Calculations on Se0.6Ga0.25Si0.15 glass with DFT (r2SCAN) (remark: a learned potential made the glass) yield a DC dielectric constant of 10.2.